Simulation summary

crystal  symmetry  functional  remark  result
DyLiS2  No. 166  HSE06  4f levels left out  theoretical band gap 2.77 eV
PdCuCsF6  No. 15  r²SCAN  -  largest altermagnetic splitting 0.23 eV; mean altermagnetic splitting 0.045 eV; lead of the best altermagnetic order over the best other 1.2 meV per magnetic atom
SnSrN2  No. 166  PBE0  -  magnetic moment 0.00 μB per atom
Be3Cr2B  No. 194  r²SCAN  -  shear modulus 198 GPa; Young's modulus 407 GPa
MnNi2Se2  No. 71  r²SCAN  -  magnetic moment 0.62 μB per atom
Co4MnY  No. 216  r²SCAN  -  magnetic moment 1.68 μB per atom
Cd2BiLuO6  No. 148  r2SCAN+rVV10  -  volume 13.5 Å³ per atom
rubidium fluoroberyllate (Rb2BeF4)  No. 62  HSE06  -  theoretical least direct gap 9.34 eV